Calculated properties

DFT-HSE06 predicts that GeSiO4 [I-4, no. 82] has a net spin moment of 0.00 μB/atom.
DFT-r2SCAN predicts that Pd3CaO4 [Pm-3n, no. 223] has a net spin moment of 0.00 μB/atom.
optB88-vdW gives SbTeSe4 [P2/m, no. 10] a net spin moment of 0.00 μB/atom.
DFT-HSE06 gives Mn4CoSr7Sb4O24 [P1, no. 1] a net spin moment of 0.33 μB/atom.
r2SCANh gives Al7Ga24ScN32 [P1, no. 1] a net spin moment of 0.00 μB/atom.
DFT-HSE06 predicts that WMg2O5 [Cmcm, no. 63] has a net spin moment of 0.00 μB/atom.
DFT-PBEsol predicts that NiRhSb6 [C2/m] has a net spin moment of 0.00 μB/atom.
DFT-HSE06 gives CrZnP2O7 [P-1, no. 2] (remark: the magnetic order is undecided) a net spin moment of 0.36 μB/atom.
DFT-HSE06 predicts that lithium metathioborate [I-42d, no. 122] has a net spin moment of 0.00 μB/atom.
r2SCAN+rVV10 gives calcium digermanide [P-3m1, no. 164] a net spin moment of 0.00 μB/atom.
DFT-r2SCAN gives Pb3Zr5S [P6_3/mcm, no. 193] a net spin moment of 0.00 μB/atom.
DFT-r2SCAN predicts that rhombohedral BaCeO3 [R-3c] has a net spin moment of 0.00 μB/atom.